First-principles data

Within hybrid DFT (HSE06), a niobium–scandium defect pair (NbZr–ScZr) in monoclinic ZrO2 (charge +1, spin 1/2, about C1 symmetry, nucleus: Sc with 7 O at 2.12 to 2.31 Å, part of the defect, 2.2 Å from the atom with the most spin) (remark: not checked against measurements; a lower, rearranged state exists) is found to have a scandium-45 quadrupole coupling constant (QCC) of 14.4 MHz and a η_EFG of 0.20.

Within r²SCAN on HSE06 geometries, a calcium–scandium defect pair (CaAl–ScAl) in w-AlN (charge +1, spin 1, about Cs symmetry, nucleus: Sc with 4 N at 2.02 to 2.08 Å, part of the defect, 4.7 Å from the atom with the most spin) (remark: not checked against measurements) is found to have a scandium-45 quadrupole coupling constant (QCC) of -13.0 MHz.

Within hybrid DFT (HSE06), a gallium–scandium defect pair (GaHf–ScHf) in HfZrO4 (No. 7) (polar orthorhombic phase, Hf and Zr in alternate (001) planes, charge -1, spin 1/2, about C1 symmetry, nucleus: Sc with 7 O at 2.05 to 2.41 Å, part of the defect, 2.41 Å from the atom with the most spin) (remark: not checked against measurements; this charge is never the stable one; the sign means little, as η is near 1) is found to have a scandium-45 quadrupole coupling constant (QCC) of 15.5 MHz and a η_EFG of 0.92.